Compound & Symmetry & Functional & Result \\
\hline
Hf$_{4}$Ni$_{2}$AsP & Pm, monoclinic & DFT-r2SCAN & field gradient Vzz (As) 2.32 ×10²¹ V/m²; field gradient's asymmetry (As) 0.39; quadrupole coupling size (As) 17.4 MHz; highest NQR line (As) 8.93 MHz; field gradient Vzz (P) 0.98 ×10²¹ V/m²; field gradient's asymmetry (P) 0.24 \\
Ba$_{5}$GaBr$_{5}$ & C2/m, monoclinic & r²SCAN+rVV10 & field gradient Vzz (Ga) 3.60 ×10²¹ V/m²; field gradient's asymmetry (Ga) 0.48; quadrupole coupling size (Ga) 14.9 MHz; highest NQR line (Ga) 7.73 MHz \\
Hf$_{2}$Ni$_{5}$Cu$_{2}$ & C2/m, monoclinic & DFT-r2SCAN & field gradient Vzz (Hf) 8.93 ×10²¹ V/m²; field gradient's asymmetry (Hf) 0.90; quadrupole coupling size (Hf) 728 MHz; highest NQR line (Hf) 142 MHz; field gradient Vzz (Cu) 4.07 ×10²¹ V/m²; field gradient's asymmetry (Cu) 0.83 \\
ScNb$_{5}$C$_{5}$ & C2/m, monoclinic & DFT-r2SCAN & field gradient Vzz (Sc) 0.67 ×10²¹ V/m²; field gradient's asymmetry (Sc) 0.01; quadrupole coupling size (Sc) 3.57 MHz; highest NQR line (Sc) 0.765 MHz \\
Ca4AuIn & P21/m & DFT-r2SCAN & field gradient Vzz (In) -5.53 ×10²¹ V/m²; field gradient's asymmetry (In) 0.80; quadrupole coupling size (In) 103 MHz; highest NQR line (In) 16.3 MHz \\
Y3Pd & Pnma & DFT-r2SCAN & field gradient Vzz (Pd) 13.0 ×10²¹ V/m²; field gradient's asymmetry (Pd) 0.50; quadrupole coupling size (Pd) 208 MHz; highest NQR line (Pd) 59.8 MHz \\
Ca$_{3}$Pd$_{4}$Sb$_{4}$ & Immm, orthorhombic & DFT-r2SCAN & field gradient Vzz (Pd) -3.71 ×10²¹ V/m²; field gradient's asymmetry (Pd) 0.03; quadrupole coupling size (Pd) 59.1 MHz; highest NQR line (Pd) 17.7 MHz \\
CaScF5 & Immm & DFT-r2SCAN & field gradient Vzz (Ca) 5.45 ×10²¹ V/m²; field gradient's asymmetry (Ca) 0.79; quadrupole coupling size (Ca) 5.37 MHz; highest NQR line (Ca) 1.08 MHz; field gradient Vzz (Sc) -2.08 ×10²¹ V/m²; field gradient's asymmetry (Sc) 0.28 \\
Y$_{3}$CBi & Cmmm, orthorhombic & DFT-r2SCAN & field gradient Vzz (C) -0.46 ×10²¹ V/m²; field gradient's asymmetry (C) 0.06; field gradient Vzz (Bi) 6.11 ×10²¹ V/m²; field gradient's asymmetry (Bi) 0.60; quadrupole coupling size (Bi) 62.3 MHz; highest NQR line (Bi) 10.1 MHz \\
Y2CoNiGa4 & Amm2 & DFT-r2SCAN & field gradient Vzz (Co) 2.62 ×10²¹ V/m²; field gradient's asymmetry (Co) 0.07; quadrupole coupling size (Co) 26.6 MHz; highest NQR line (Co) 5.69 MHz; field gradient Vzz (Ni) 3.07 ×10²¹ V/m²; field gradient's asymmetry (Ni) 0.34 \\
Mn(PO4)F & P-1 & r²SCAN+U & field gradient Vzz (P) -0.67 ×10²¹ V/m²; field gradient's asymmetry (P) 0.63; field gradient Vzz (F) 17.2 ×10²¹ V/m²; field gradient's asymmetry (F) 0.45 \\
FeVAsO$_{6}$ & P4$_{2}$nm, tetragonal & r²SCAN+U & field gradient Vzz (As) 1.13 ×10²¹ V/m²; field gradient's asymmetry (As) 0.09; quadrupole coupling size (As) 8.51 MHz; highest NQR line (As) 4.26 MHz \\
BaHgBe2F8 & C2/m & DFT-r2SCAN & field gradient Vzz (Ba) -19.2 ×10²¹ V/m²; field gradient's asymmetry (Ba) 0.41; quadrupole coupling size (Ba) 110 MHz; highest NQR line (Ba) 56.4 MHz; field gradient Vzz (Be) 0.102 ×10²¹ V/m²; field gradient's asymmetry (Be) 0.76 \\
CaAgSn$_{2}$ & Cmcm, orthorhombic & DFT-r2SCAN & field gradient Vzz (Ca) -1.01 ×10²¹ V/m²; field gradient's asymmetry (Ca) 0.82; quadrupole coupling size (Ca) 0.995 MHz; highest NQR line (Ca) 0.198 MHz; field gradient Vzz (Ag) -3.57 ×10²¹ V/m²; field gradient's asymmetry (Ag) 0.28 \\
Sr$_{8}$Mg$_{2}$In & Imm2, orthorhombic & DFT-r2SCAN & field gradient Vzz (Mg) -0.48 ×10²¹ V/m²; field gradient's asymmetry (Mg) 0.29; quadrupole coupling size (Mg) 2.30 MHz; highest NQR line (Mg) 0.680 MHz; field gradient Vzz (In) -6.62 ×10²¹ V/m²; field gradient's asymmetry (In) 0.12 \\
Y$_{2}$Pt$_{3}$AuGe$_{4}$ & P$\bar{4}$m2, tetragonal & DFT-r2SCAN & field gradient Vzz (Y) 1.90 ×10²¹ V/m²; field gradient's asymmetry (Y) 0.47 \\